Crystal  Symmetry  Case  Theory  Remark  Result
amorphous Si3N4, surface groups: 4.3 NH2/nm² + 4.3 NH/nm²  -  reaction N-[C3H7Cl2Si]* + Hf(NMe2)4 → N-Hf(NMe2)3* + [C3H7Cl2Si]NMe2 (Hf(NMe2)4 = tetrakis(dimethylamido)hafnium) at a full inhibitor layer of trichloro(propyl)silane (bound by Si(nPr)Cl3 + H* → SiC3H7Cl2* + HCl; 2.6 per nm²), cell footprint 1.16 nm², gas pressure set to 10 Pa  transition-state theory on optB88-vdW//r²SCAN+rVV10  not checked against measurements; from a constrained structure, not a true saddle; its edge-sharing tetrahedra may be unusually reactive; one patch of a glass that a learned potential made; the final products' energy is unknown; the slab has a lower form; with estimated vibrations  log10 of the site-normalised net rate (s⁻¹) at 150 °C, parallel reactions not considered -61.7; log10 of the site-normalised net rate (s⁻¹) at 250 °C, parallel reactions not considered -51.2; log10 of the site-normalised net rate (s⁻¹) at 350 °C, parallel reactions not considered -44.1
Nb_W+V_S defect complex in free-standing 2H-WS2 single layer  -  -  rev-vdW-DF2  not checked against measurements  E_bind (neutral pair from neutral constituents, energy cost of separating the pair) 0.06 eV
the gas-phase dissociation Si(OSiH3)⁺ → Si⁺ + SiH3O  -  -  ωB97M-V//ωB97X-D3(BJ)  not checked against measurements  dissociation energy (T = 0 K) 7.07 eV
amorphous SiO2 with 4.1 Si-CH3 per nm²  -  band of the symmetric Si-C stretch of CH3 bonded to Si (mixed with the rock of CH3 bonded to Si; motion of the slab's own bonds; one mode per cell), cell area 1.5 nm²  r²SCAN+rVV10  not checked against measurements; one small patch, and a learned potential made the glass; less sure, as it couples to atoms that were held  IR intensity per cell with the field normal to the surface 2.0 km/mol
titanium disilicide  #70  shear displacement of 1/2[01-1] across the (011) slip plane, interplanar spacing at the slip plane 2.08 Å, lattice parameters b < a < c  LDA on r²SCAN geometries  not checked against measurements  γ_us (normal relaxation only) 2250 mJ/m²
elementary step H2O* → OH* + H* on O-covered Rh(111) with 7.9 preadsorbed O atoms per nm²  -  surface cell area 1.01 nm²  rev-vdW-DF2  this method missed its lab check on clean surfaces' barriers; the barrier may be too high, as the path starts above the reactants' lowest state; the layer rearranges into a higher form than its reference, and a lower one may exist; the search may have missed a lower arrangement of the layer  TS energy vs. gas-phase reactant 1.60 eV; transition-state energy relative to that on the clean surface, both referenced to the gas phase 1.19 eV
one Zn atom on free-standing monolayer 1H-MoSe2 with two neighbouring empty Se columns  -  where it lands, in a periodic sheet of 77 atoms  HSE06+rVV10 on r²SCAN+rVV10 geometries  -  highest occupied molecular orbital (HOMO) energy with respect to the vacuum on the atom's side of the sheet -5.52 eV; ε_LUMO relative to E_vac on the atom's side -4.53 eV
extra Zn atom in amorphous SiOₓ with x = 1.5  -  averaged over cells with only the lowest-energy site of each counted  HSE06 on r²SCAN geometries  not checked against measurements; the glass is a bond-switching model  (2+/0) charge transition level above the VBM 0.85 eV
SiH(CH3)2(a) → Si(CH3)2(a) + H(a) on the Ni(111) facet  -  -  r²SCAN+rVV10//rev-vdW-DF2  the same calculation in rev-vdW-DF2 missed its lab check  barrier height from the adsorbed reactant to the transition state 0.03 eV
amorphous In-Ga-Zn oxide (In:Ga:Zn = 2:1:2)  -  O atom (bonded to 2 In and 1 Ga; to 2 In, 1 Ga and 1 Zn without the defect; 2.61 Å from the defect) at an O vacancy (charge 0; the missing O was bonded to 1 In, 1 Ga and 1 Zn; nearest metals Zn at 1.7 Å, In at 1.8 Å, Ga at 2.4 Å, Zn at 2.9 Å and In at 3.2 Å)  LAK on r²SCAN geometries  such values missed their lab check; a learned potential made the glass  C_Q(¹⁷O) 2.41 MHz
oxygen-deficient ferroelectric o-phase HfO2 (Pca2_1), uncompensated, O-site vacancy fraction 1.56%  -  Hf32O63 supercell, +2% biaxial strain in the (001) film plane, monodomain, long axis in direction 1 and fluorite-referenced polarization in direction 3  PBEsol  not checked against measurements  effective piezoelectric coefficient d33,f of a clamped film along the film normal -6.12 pm/V
gaseous IrH(CO)4  -  name: tetracarbonylhydridoiridium  binary-encounter-Bethe (BEB) theory on Hartree-Fock orbitals with an ωB97M-V threshold  not checked against measurements; Hartree-Fock's electronic state may differ from DFT's  electron-impact TICS at 70 eV 15.2 Å²; electron-impact TICS at 100 eV 15.5 Å²; electron-impact TICS at 200 eV 13.2 Å²; electron-impact TICS at 500 eV 8.25 Å²; electron-impact TICS at 1000 eV 5.13 Å²